Calculated properties

| crystal | symmetry | case | observed | functional | remark | result |
|---|---|---|---|---|---|---|
| bixbyite indium sesquioxide | Ia-3 | molybdenum at the indium position, charge +1, spin 1, on the In site with 6 O at a mean 2.19 Å, about C2 symmetry, nucleus: Mo with 6 O at 2.01 to 2.16 Å, part of the defect and with the most spin | - | DD-PBE0 on HSE06 geometries | transition-metal guests' couplings missed their lab check; the orbital term is left out, and may be large | isotropic ⁹⁵Mo hyperfine coupling a 86.6 MHz; axial ⁹⁵Mo hyperfine coupling b (A∥ = a + 2b) -9.63 MHz |
| Al diffusion along the coincidence-site-lattice interface between Ru(0001) and Ti-terminated TiN(111) | - | near-coincidence 16:13 cell, rotated through 13.9°, TiN layer under 0.3% and 0.3% in-plane strain | - | RPBE | the same calculation in r2SCAN missed its lab check; an idealized interface | energy of the substitutional Al above the most stable state of Al there 0.00 eV; energy of the pair of substitutional Al and a vacancy on Ru sites above the most stable state of Al there 1.47 eV |
| H_i in a-In-W-Zn-O (In:W:Zn = 3:1:2) | - | realization no. 1 of the 155-atom cell | - | HISS + transition-state theory with r2SCAN prefactors | a learned potential made the glass; the activation energy is too high, to judge by measurements on In-Ga-Zn oxides | activation energy of the defect's diffusivity (charge +1, 100 to 400 °C) 1.05 eV; log10 of the diffusivity's Arrhenius prefactor in cm²/s (charge +1, 100 to 400 °C) -2.0 |
| amorphous ZrO2 between Pt(111) electrodes | - | O atom (bonded to 4 Zr at 2.07 to 2.43 Å; 3.7 Å into the amorphous ZrO2 from the electrode's outer plane) in a stack | - | r2SCAN ΔSCF | atoms' shifts narrowly missed their lab check; one small model of the interface; the oxide's binding energies are probably too high | core-level O 1s binding energy (from the Fermi level, calibrated to one measured line) 530.05 eV |
| monoclinic HfO2 | P21/c | Nb on Hf's site next to Si on Hf's site, charge -2, spin 1/2, about C1 symmetry, nucleus: O with 1 Si at 1.65 Å, 1 Hf at 2.11 Å and 1 Nb at 2.16 Å, 2.16 Å from the atom with the most spin | - | PBEsol on HSE06 geometries | may be spin-contaminated | isotropic ¹⁷O hyperfine coupling a 52.3 MHz; axial ¹⁷O hyperfine coupling b (A∥ = a + 2b) 10.8 MHz; quadrupole coupling eQVzz/h of ¹⁷O -3.04 MHz; net spin on the atom (in its Voronoi cell) 0.019 electrons |
| beta-gallia | C2/m | hydrogen–beryllium complex (H<sub>i</sub>–Be<sub>Ga</sub>), charge state +1, total spin 1/2, Ga site with CN = 4 (avg. Ga–O 1.84 Å), point group ≈ C1 | - | HSE06 | - | net spin on all the Be atoms -0.01 electrons; net spin on all the Ga atoms -0.02 electrons; net spin on all the H atoms 0.00 electrons; net spin on all the O atoms 1.03 electrons |
| short-circuited TiN(111)/Pca2_1-ZrO<sub>2</sub>(001)/TiN(111) heterostructure with each electrode terminated by its Ti plane | - | 8 cation planes thick, rock-salt TiN strained to fit the film, abrupt single-domain model, polarization counted from cubic fluorite, with 1 O removed for each outermost cation at its top interface | - | RPBE on r2SCAN+rVV10 geometries | not checked against measurements | energy difference between the polarities (polarized up minus down) -0.14 J/m² |
| PF<sub>3</sub> on a NiSi(010) surface terminated by both Ni and Si atoms (indexed with b < a < c) | - | - | - | detailed balance with unit sticking on RPBE//rev-vdW-DF2 | the same calculation in rev-vdW-DF2 missed its lab check on binding energies | log10 of the desorption rate constant in s⁻¹ (200 °C) 12.1; log10 of the desorption rate constant in s⁻¹ (300 °C) 12.8; log10 of the desorption rate constant in s⁻¹ (400 °C) 13.2 |
| gas-phase abstraction Pt(MeCp)(CH3)3 + Br → Pt(cyclo[C(CH2)CHCHCHCH])(CH3)3 + HBr | - | - | - | r2SCAN-D4//ωB97X-D3(BJ) | the same calculation in ωB97M-V missed its lab check on activation energies; the saddle lies below the separated products | activation enthalpy at 298 K (from separated reactants, doublet path) -33.1 kJ/mol |
| reaction Ti(N(CH3)2)2Cl2* → Ti(CH3NCH2)(N(CH3)2)Cl2* + H* on Al-terminated Al3Ti(110) precovered with 7.1 CH3 per nm² | - | 1.4 nm² of surface per periodic cell | - | RPBE//rev-vdW-DF2 | an adsorbed state may be short-lived; the layer has a lower arrangement that the search missed; the program warned about an electronic state; the search may have missed a lower arrangement of the layer; the layer is metastable; the reactant is unbound in this method, so this means little | activation barrier from the adsorbed reactant 3.09 eV |
| a single P adatom on Au(100) | - | - | - | RPBE | not checked against measurements | adsorption energy from the free atom (negative if bound) -3.517 eV |
| Y<sub>2</sub>Si<sub>2</sub>O<sub>7</sub> in the amorphous state | - | one Ne atom, lowest-energy solute site in one amorphous cell, centred 2.56 Å from the nearest atom of the solute-free host, minimum solute–host separation r(Ne–O) = 2.60 Å | - | PBE0-D3(BJ) on r2SCAN+rVV10 geometries | not checked against measurements; a learned potential made the glass | solution energy (from the free gas, negative if bound) 0.12 eV |
| wurtzite zinc(II) oxide | P6<sub>3</sub>mc | ruthenium at the zinc position | - | r2SCAN | the spin is unsure | unpaired electrons (charge +3) 1; unpaired electrons (charge +2) 0.0 |
| bare Cu(111) | - | one impact of a neutral 5 eV O atom, incident along the normal, on a line that passes 0.71 Å from Cu at the top and 1.90 Å from Cu at the top, slab at 0 K | - | r2SCAN | not checked against measurements; one trajectory, not a mean | lasting energy change (of the relaxed slab holding the O and whatever left it, at rest, over the untouched slab and the free projectile) -4.37 eV |
| zincblende cadmium(II) telluride | F-43m | germanium at the cadmium position | CdTe (F-43m): defect level below the conduction band = 0.95 eV (for Ge, deep donor, Cd site) | HSE06 | spin-orbit coupling matters here, and is left out | transition level above valence band (+2/+1) 0.49 eV; transition level below conduction band (+2/+1) 1.09 eV; transition level above valence band (+1/0) 0.75 eV; transition level below conduction band (+1/0) 0.82 eV |
| a shorted capacitor of polar (Pca21) Hf0.5Zr0.5O2 (001) between RuAl(110) electrodes | - | 8 cation planes thick, ordered alloy, CsCl-type RuAl strained to fit the film, abrupt single-domain model, polarization counted from cubic fluorite, with 1/2 N added for each outermost cation at its top interface, polarized away from the top interface | - | HSE06 band edges on the r2SCAN+rVV10 line-up | this method missed its lab check | electron barrier (interface that the polarization points away from) 2.18 eV; electron barrier (interface that the polarization points toward) 2.11 eV; hole barrier (interface that the polarization points away from) 3.60 eV; hole barrier (interface that the polarization points toward) 3.67 eV |